Task: estimate the r²SCAN+rVV10 result for monoclinic InSCl in P2_1/c, No. 14.
Answer: band gap pressure coefficient -10.4 meV/GPa, calculated band gap volume deformation potential 0.23 eV, calculated hydrostatic deformation potential of the lowest direct gap (dE/d ln V) 0.23 eV and bulk modulus −V(∂P/∂V) 21.9 GPa

Q: What does DFT (r2SCAN) give for orthorhombic Fe6Rh5Ir in Immm, No. 71?
A: The worst-axis resistivity scaling figure of merit ρ_0 × λ is 11.6 ×10⁻¹⁶ Ω m² and the degree of transport spin polarisation is 49 %.

Q: What does DFT (r2SCAN) give for Ti3Mo2Ga in Cmmm?
A: The interband contribution to ε_2 at 0.5 eV is 105, the interband contribution to ε_2 at 0.75 eV is 59, the interband contribution to ε_2 at 1 eV is 36, the interband contribution to ε_2 at 1.25 eV is 31, the interband contribution to ε_2 at 1.5 eV is 33 and the interband contribution to ε_2 at 2 eV is 30.

Q: What does DFT (r2SCAN) give for orthorhombic Pd5Al2 in Pnma, No. 62?
A: The formation energy from the elements is -0.73 eV atom⁻¹.

Q: What does DFT (r2SCAN) give for tetragonal Zr2Pd2Zn in P4/mbm, No. 127?
A: The average interband ε₂ between 800 and 2500 nm is 43.

Q: What does hybrid DFT (HSE06) give for hexagonal CsRbGd2S4 in P-6m2, No. 187?
A: The calculated band-gap energy is 3.19 eV.

Q: What does hybrid DFT (HSE06) give for orthorhombic AgPdSbO4 in Imma, No. 74?
A: The calculated band-gap energy is 1.60 eV.

Q: What does DFT (r2SCAN) give for Ca4RuIn in C2/c?
A: The volume per atom is 28.9 Å3/atom.

Q: What does DFT (r2SCAN) give for orthorhombic TaVNiPt in Pmmm, No. 47?
A: The interband contribution to ε_2 at 0.5 eV is 44, the interband contribution to ε_2 at 0.75 eV is 45, the interband contribution to ε_2 at 1 eV is 42, the interband contribution to ε_2 at 1.25 eV is 45, the interband contribution to ε_2 at 1.5 eV is 35 and the interband contribution to ε_2 at 2 eV is 28.

Task: estimate the DFT (r2SCAN) result for orthorhombic K3Lu(BO3)2 in Pnnm, No. 58.
Answer: average electron effective mass 0.56 mₑ

Q: What does DFT (r2SCAN) give for orthorhombic Y11Mg9Pt4 in Cmmm, No. 65?
A: The net spin magnetisation including spin-orbit coupling is 0.87 μB per formula unit.

Task: estimate the DFT (r2SCAN) result for rhombohedral Na3Pu3TeS8 in R-3m, No. 166.
Answer: electron DOS mass m_de 19 mₑ, CB effective density of states at 300 K 2.1e+21 cm^-3, separation between the lowest conduction band and the next one of the same spin 0.00 eV, separation between E_c↑ and E_c↓ 0.27 eV, hole density-of-states effective mass 20 mₑ and effective density of states in the valence band at 300 K 2.3e+21 cm^-3

Q: What does r²SCAN+rVV10 give for KBa4Sb3O in I4/mcm?
A: The elastic constant C11 is 56.7 GPa, the elastic constant C12 is 12.4 GPa, the elastic constant C13 is 18.3 GPa, the elastic constant C33 is 51.9 GPa, the elastic constant C44 is 20.6 GPa and the elastic constant C66 is 16.7 GPa.

Q: What does DFT (r2SCAN) give for monoclinic TiZn13 in C2/m, No. 12?
A: The CIE L* is 85, the CIELAB a* is 0.00, the CIELAB b* (+ yellow, − blue) is -1 and the metric chroma C*_ab is 1.

Q: What does DFT (r2SCAN) give for hexagonal Mg6CdIn in P-6m2, No. 187?
A: The occupation n_4d per Cd atom is 10, the barycentre of the filled part of the Cd 4d band referenced to the Fermi energy is -9.27 eV, the occupation n_5s per In atom is 1.7, the barycentre of the filled part of the In 5s band referenced to the Fermi energy is -5.85 eV, the occupation n_5p per In atom is 3.8 and the barycentre of the filled part of the In 5p band referenced to the Fermi energy is -2.81 eV.

Task: estimate the DFT (r2SCAN) result for tetragonal Pd6GaSb in P4/mmm, No. 123.
Answer: bare intraband plasma frequency ħω_p 2.10 eV, minimum principal-axis bare plasma energy ħω_p,min 2.02 eV, quasi-static Q_LSPR (−ε_1/ε_2) at 633 nm 0.13, solar absorptance at zero transmittance 36 %, T_vis of a 10 nm film 13 % and spectral width of the hyperbolic regime 0.00 eV

Task: estimate the DFT (r2SCAN) result for orthorhombic Y3RhPt2InSn2 in Amm2, No. 38.
Answer: formation energy from the elements -1.11 eV atom⁻¹

Task: estimate the DFT (r2SCAN) result for tetragonal Ag2CuSn in P4/mmm, No. 123.
Answer: DOS at E_F with SOC 0.30 per eV per atom

Task: estimate the DFT (r2SCAN) result for triclinic Y13Ru2 in P-1, No. 2.
Answer: average Bader volume of Y 28.4 Å³ and average Bader volume of Ru 44.3 Å³

Task: estimate the DFT (r2SCAN) result for monoclinic Cu2GaAlSe2S2 in C2, No. 5.
Answer: energy spacing of the two uppermost valence bands 0.03 eV

Q: What does r²SCAN+U give for triclinic FeCrF5 in P-1, No. 2?
A: The average Bader volume of Fe is 10.7 Å³, the average Bader volume of Cr is 7.3 Å³ and the average Bader volume of F is 14.1 Å³.

Task: estimate the DFT (r2SCAN) result for monoclinic GdY3(PO4)4 in Cm, No. 8.
Answer: magnetic moment on the gadolinium atom 6.88 μB

Q: What does DFT (r2SCAN) give for tetragonal Cu9GaAl2 in P4/mmm, No. 123?
A: The Cu-3d N(E_F) per eV per Cu atom is 0.097, the Ga-4s N(E_F) per eV per Ga atom is 0.071, the Ga-4p N(E_F) per eV per Ga atom is 0.53 and the Al-3p N(E_F) per eV per Al atom is 0.49.

Q: What does hybrid DFT (HSE06) give for C14 Laves phase ZrRu2?
A: The calculated band-gap energy is 0.00 eV.
As measured, it has a band gap of 0 eV (C14, a metal, no gap).